Q: What does DFT-r2SCAN give for a Zn atom (bonded to 5 O; to 4 O without the defect; 2.47 Å from the defect) at interstitial H (charge -1; as a hydroxyl; nearest metals Ga at 2.5 Å, Zn at 2.5 Å, Ga at 2.5 Å, Ga at 2.5 Å and Ga at 2.7 Å) in amorphous indium gallium zinc oxide with an atomic ratio of In:Ga:Zn = 1:4:1 (remark: not checked against measurements; a learned potential made the glass; metals trap two of the electrons, and in HSE06 such forms are almost never as stable as charge +1; includes a lasting rearrangement of the glass; without the cell's charged background, about 0.2 eV higher per unit of positive charge; with the core hole its sign may differ)?
A: The Zn 1s XPS binding energy shift (initial-state approximation) referenced to the mean of all Zn sites in the defect-free film is -0.39 eV and the Zn 1s binding energy shift without final-state effects, relative to the same atom in the absence of the defect is -0.27 eV.

Task: estimate the DFT-r2SCAN result for a free-standing 1.19 nm thick (111) film of Ag [Fm-3m] (5 atomic layers, with 6.9 Cl atoms/nm² adsorbed in an ordered layer on the top face, 300 K, current along [10-1], by projection on atomic spheres) (remark: the adsorbed atoms are so close that they probably repel and overlap).
Answer: fraction of the ballistic conductance carried by the adsorbed Cl atoms 9.1 %, relative contribution of atomic layer 1 from the top to the ballistic conductance 14.1 %, relative contribution of atomic layer 2 from the top to the ballistic conductance 18.6 %, relative contribution of atomic layer 3 from the top to the ballistic conductance 19.9 %, relative contribution of atomic layer 4 from the top to the ballistic conductance 19.4 % and relative contribution of atomic layer 5 from the top to the ballistic conductance 18.9 %